Calculated properties

## Al2Ba2La8O3Sb2 in P4/mmm, #123
r²SCAN+rVV10 results
K0: 59 GPa